DFT results

Be2MgSeS2 [Cc, #9], -1.2% uniaxial strain along [001] / HSE06 / wavenumber of the lowest-lying optical phonon at the Brillouin zone centre (negative if imaginary): 93.94 cm⁻¹
GdKTe2 [R-3m, #166] / PET-OMat-S (machine-learned potential) / wavenumber of the lowest-lying optical phonon at the Brillouin zone centre (negative if imaginary): 83.00 cm⁻¹
Zr2HfS3Se3 [P3m1, #156] / LDA / calculated minimum direct energy gap: 1.143 eV
MgSc2Cu [P4/mmm] / PBEsol / bulk modulus K: 63 GPa